{"compound": "wz-CoO(0001) with 5.7 bridging OH nm⁻², as a model of the native oxide on cobalt", "system": "reaction Ru(tmm)(CO)3 → Ru(tmm)(CO)2* + CO (Ru(tmm)(CO)3 = tricarbonyl(trimethylenemethane)ruthenium) at a full inhibitor layer of acetylacetone (enol) (bound by Hacac + OH* → C5H7O2* + H2O; 2.8 per nm²), less one molecule per cell,, 1.40 nm² cell", "method": "rev-vdW-DF2//r2SCAN+rVV10", "remark": "not checked against measurements; from a constrained structure, not a true saddle; this method nearly closes the oxide's gap", "transition-state energy (relative to the separated reactants) [eV]": 1.24, "activation barrier (from the adsorbed state) [eV]": 1.72, "shift of the transition-state energy by the inhibitor (inhibited less uninhibited surface, each at its best site) [eV]": 0.33}
{"compound": "the gas-phase reaction ReO3(OMe) → ReO3 + OMe", "method": "a collision-limit estimate on ωB97M(2)//PBE0-D3(BJ)", "remark": "not checked against measurements", "log10 of an upper bound on the high-pressure rate constant in s⁻¹ (200 °C)": -25.8, "log10 of an upper bound on the high-pressure rate constant in s⁻¹ (300 °C)": -18.1, "log10 of an upper bound on the high-pressure rate constant in s⁻¹ (400 °C)": -12.6}